Calculated properties

Lu7Pd2Te2 (space group Imm2), r2SCAN structure, axes a < c < b / LAK + Boltzmann transport with a constant relaxation time (remark: the same calculation in r2SCAN missed its lab check on Hall coefficients for a constant mean free path; so anisotropic that a polycrystal's value can lie far from the mean) / ordinary Hall coefficient R0 at 295 K in a weak field parallel to a (negative for electron-like carriers) 2.15 ×10⁻¹⁰ m³/C / low-field Hall coefficient R0 for H ∥ b at T = 295 K -5.31 ×10⁻¹⁰ m³/C / normal Hall coefficient at 295 K in a weak magnetic field parallel to c (negative for n-type conduction) -0.081 ×10⁻¹⁰ m³/C / directionally averaged low-field Hall coefficient R0 at T = 295 K -1.08 ×10⁻¹⁰ m³/C